{"formula": "the aqueous cleavage of the Si-O bond of Si(OH)3-OB(OH)2 (a cluster model of borosilicate glass) by H2F3⁻", "case": "3 further explicit waters, etchant at 1 mol/L, associative path", "xc": "ωB97M-V/C-PCM//B3LYP-D4", "remark": "this method missed its lab check", "ΔG‡ at 25 °C (maximum rise in G from the reactants or any prior minimum) [kJ mol⁻¹]": 40.5, "log10 k (Eyring, per bond, k in s⁻¹, 25 °C, 1 M etchant)": 5.7}